Compound	Case	Method	Remark	Overall reaction energy per atom removed [eV]
fluorinated monoclinic ZrO2(-111), with 18.0 F per nm²	reaction Zr* + 4 F* + 3 HNMe2(g) → Zr vacancy + ZrF(NMe2)3(g) + 3 HF(g) at a top Zr atom (originally bonded to 6 F; already out on the surface, 6.4 Å from its lattice site), in a rebuilt form of the surface, 1.33 nm² cell	HSE06-D3(BJ)//r²SCAN+rVV10	r2SCAN+rVV10 missed its lab check on which materials etch; the last uptake includes an O atom's return to its site; the surface has many rebuilt forms, and lower ones may exist; the surface is metastable, as it has a lower form	5.81